crystal	space group	system	functional	formation enthalpy [eV per atom]	observed
GeRu3O8	Immm	-	DFT-r2SCAN	-1.32	-
KTl2CuO2 (potassium thallium copper oxide)	Pnnm	-	optB88-vdW	-0.90	-
Pb7Ti12SnO32 (lead titanium tin oxide)	Cm	-	HSE06+D3	-2.55	-
SrBe2N2 (strontium beryllium nitride)	I4/mcm	-	DFT-HSE06	-1.10	-
HfTi5C3 (hafnium titanium carbide)	C2/m	-	DFT-r2SCAN	-0.70	-
Ba2LaRuO6 (barium lanthanum ruthenium oxide)	C2/m	-	SCAN	-2.70	-
Nb2CBi2	R-3m	-	DFT-r2SCAN	-0.32	-
Zr6Ga2C (zirconium gallium carbide)	P21/c	-	DFT-PBEsol	-0.48	-
tetradymite-type Bi2Te2Se	R-3m	-	optB88-vdW	-0.30	formation enthalpy -112 kJ/mol
BiSiTe3	R-3	-	r2SCAN+rVV10	-0.22	-
KLaTe2 (potassium lanthanum telluride)	R-3m	-	HSE06+D3	-1.70	-
Pd8Ge2As	C2/m	-	DFT-r2SCAN	-0.43	-
ScTaN2 (scandium tantalum nitride)	P4/mmm	-	DFT-r2SCAN	-1.67	-
Hf36CSe18	P3m1	spin polarization neglected	DFT-r2SCAN	-0.92	-
Sr2F5 (strontium fluoride)	C2/m	-	DFT-r2SCAN	-3.61	-
Cu2HgSiS4	I-42m	-	r2SCAN+rVV10	-0.50	-